Calculated properties

Task: estimate the r²SCAN+SOC result for CsSrF3 in Pm-3m.
Answer: valence-band spin splitting 0.00 meV, k-linear spin-splitting coefficient of the valence band 0.00 eV Å, energy separation of the spin-split conduction bands 0.00 meV and spin-splitting parameter α of the conduction band 0.00 eV Å

Q: What does r²SCAN+SOC give for Br1 F3 Rb1 Sb1 in #2?
A: The valence-band spin splitting is 0.00 meV, the k-linear spin-splitting coefficient of the valence band is 0.00 eV Å, the energy separation of the spin-split conduction bands is 0.00 meV and the spin-splitting parameter α of the conduction band is 0.00 eV Å.

Q: What does r²SCAN+SOC give for Pb4 Se5 Sn1 in #166?
A: The valence-band spin splitting is 0.00 meV, the k-linear spin-splitting coefficient of the valence band is 0.00 eV Å, the energy separation of the spin-split conduction bands is 0.00 meV and the spin-splitting parameter α of the conduction band is 0.00 eV Å.

Q: What does r²SCAN+SOC give for C10H13BrO2 in P21?
A: The valence-band spin splitting is 8 meV, the k-linear spin-splitting coefficient of the valence band is 0.05 eV Å and the energy separation of the spin-split conduction bands is 0.00 meV.

Q: What does r²SCAN+SOC give for Al6 Mg1 O10 in #8?
A: The valence-band spin splitting is 1 meV and the energy separation of the spin-split conduction bands is 0.00 meV.

Task: estimate the r²SCAN+SOC result for BaMgSi in Pnma.
Answer: valence-band spin splitting 0.00 meV, k-linear spin-splitting coefficient of the valence band 0.00 eV Å, energy separation of the spin-split conduction bands 0.00 meV and spin-splitting parameter α of the conduction band 0.00 eV Å

Task: estimate the r²SCAN+SOC result for Cu1 S2 Sc1 Se1 Sn1 in #63.
Answer: valence-band spin splitting 0.00 meV, k-linear spin-splitting coefficient of the valence band 0.00 eV Å, energy separation of the spin-split conduction bands 0.00 meV and spin-splitting parameter α of the conduction band 0.00 eV Å

Q: What does r²SCAN+SOC give for Ca1 Cu1 Se2 Te1 Y1 in #63?
A: The valence-band spin splitting is 0.00 meV, the k-linear spin-splitting coefficient of the valence band is 0.00 eV Å, the energy separation of the spin-split conduction bands is 0.00 meV and the spin-splitting parameter α of the conduction band is 0.00 eV Å.

Q: What does r²SCAN+SOC give for F1 O2 V1 in #9?
A: The valence-band spin splitting is 0.00 meV, the energy separation of the spin-split conduction bands is 15 meV and the spin-splitting parameter α of the conduction band is 0.07 eV Å.

Q: What does r²SCAN+SOC give for As1 Cl6 Cu1 Fr2 in #225?
A: The valence-band spin splitting is 0.00 meV, the k-linear spin-splitting coefficient of the valence band is 0.00 eV Å, the energy separation of the spin-split conduction bands is 0.00 meV and the spin-splitting parameter α of the conduction band is 0.00 eV Å.

Q: What does r²SCAN+SOC give for Cl2 Cs2 O1 Rb2 in #139?
A: The valence-band spin splitting is 0.00 meV, the k-linear spin-splitting coefficient of the valence band is 0.00 eV Å, the energy separation of the spin-split conduction bands is 0.00 meV and the spin-splitting parameter α of the conduction band is 0.00 eV Å.

Q: What does r²SCAN+SOC give for At2 Ge1 in #166?
A: The valence-band spin splitting is 0.00 meV, the k-linear spin-splitting coefficient of the valence band is 0.00 eV Å, the energy separation of the spin-split conduction bands is 0.00 meV and the spin-splitting parameter α of the conduction band is 0.00 eV Å.

Q: What does r²SCAN+SOC give for FrCu2ICl2 in P21/m?
A: The valence-band spin splitting is 0.00 meV, the k-linear spin-splitting coefficient of the valence band is 0.00 eV Å, the energy separation of the spin-split conduction bands is 0.00 meV and the spin-splitting parameter α of the conduction band is 0.00 eV Å.

Q: What does r²SCAN+SOC give for Cl6 Rb1 Ta1 in #15?
A: The valence-band spin splitting is 0.00 meV, the k-linear spin-splitting coefficient of the valence band is 0.00 eV Å, the energy separation of the spin-split conduction bands is 0.00 meV and the spin-splitting parameter α of the conduction band is 0.00 eV Å.

Q: What does r²SCAN+SOC give for Cs4 Cu1 Na1 O2 Se1 in #123?
A: The valence-band spin splitting is 0.00 meV, the k-linear spin-splitting coefficient of the valence band is 0.00 eV Å, the energy separation of the spin-split conduction bands is 0.00 meV and the spin-splitting parameter α of the conduction band is 0.00 eV Å.

Task: estimate the r²SCAN+SOC result for F4 Pd1 Rb2 in #123.
Answer: valence-band spin splitting 0.00 meV, k-linear spin-splitting coefficient of the valence band 0.00 eV Å, energy separation of the spin-split conduction bands 0.00 meV and spin-splitting parameter α of the conduction band 0.00 eV Å

Q: What does r²SCAN+SOC give for Na8 O6 Pb1 in #148?
A: The valence-band spin splitting is 0.00 meV, the k-linear spin-splitting coefficient of the valence band is 0.00 eV Å, the energy separation of the spin-split conduction bands is 0.00 meV and the spin-splitting parameter α of the conduction band is 0.00 eV Å.

Task: estimate the r²SCAN+SOC result for B5 K2 O12 Sr1 V1 in #4.
Answer: valence-band spin splitting 0.00 meV and energy separation of the spin-split conduction bands 0.00 meV

Q: What does r²SCAN+SOC give for Cs2 Cu2 Hf1 Se4 in #21?
A: The valence-band spin splitting is 33 meV, the energy separation of the spin-split conduction bands is 0.00 meV and the spin-splitting parameter α of the conduction band is 0.10 eV Å.

Task: estimate the r²SCAN+SOC result for C12H14N2 in #4.
Answer: valence-band spin splitting 0.00 meV and energy separation of the spin-split conduction bands 0.00 meV

Task: estimate the r²SCAN+SOC result for C13H18N4O2 in #2.
Answer: valence-band spin splitting 0.00 meV, k-linear spin-splitting coefficient of the valence band 0.00 eV Å, energy separation of the spin-split conduction bands 0.00 meV and spin-splitting parameter α of the conduction band 0.00 eV Å

Q: What does r²SCAN+SOC give for C6H15N3O10P2 in #4?
A: The valence-band spin splitting is 0.00 meV and the energy separation of the spin-split conduction bands is 0.00 meV.

Task: estimate the r²SCAN+SOC result for Cs1 I3 Mg1 in #194.
Answer: valence-band spin splitting 0.00 meV, k-linear spin-splitting coefficient of the valence band 0.00 eV Å, energy separation of the spin-split conduction bands 0.00 meV and spin-splitting parameter α of the conduction band 0.00 eV Å

Task: estimate the r²SCAN+SOC result for SnS in Fddd.
Answer: valence-band spin splitting 0.00 meV, k-linear spin-splitting coefficient of the valence band 0.00 eV Å, energy separation of the spin-split conduction bands 0.00 meV and spin-splitting parameter α of the conduction band 0.00 eV Å